First-principles data

- magnesium lead oxide (MgPbO3) (#161): PBE (remark: doubtful) mean electronic relative permittivity 6.206, long-wavelength refractive index (mean over directions) 2.491
- CSi9 (#82): PBE (remark: doubtful) mean electronic relative permittivity 13.56, long-wavelength refractive index (mean over directions) 3.683
- indium gallium phosphide (InGa2P3) (#156), (0001)-plane biaxial strain: +1%: PBEsol (remark: doubtful) mean electronic relative permittivity 11.36, long-wavelength refractive index (mean over directions) 3.370
- indium fluoride (#221), in the ScF3 lattice: PBE mean electronic relative permittivity 2.083, long-wavelength refractive index (mean over directions) 1.443, birefringence (extraordinary less ordinary index) 0.000; vs observed: unstrained InF3 (R-3c): refractive index 1.453 (at 589 nm, only one index listed)
- cadmium beryllium selenide (Cd2BeSe3) (#156): PBEsol (remark: doubtful) mean electronic relative permittivity 7.392, long-wavelength refractive index (mean over directions) 2.719
- magnesium telluride (#225): r²SCAN mean electronic relative permittivity 7.504, long-wavelength refractive index (mean over directions) 2.739, birefringence (extraordinary less ordinary index) 0.000
- Al2AsGaSb2 (#8): PBEsol (remark: doubtful) mean electronic relative permittivity 12.87, long-wavelength refractive index (mean over directions) 3.588
- matlockite-type FIPb: AM05 mean electronic relative permittivity 5.838, long-wavelength refractive index (mean over directions) 2.416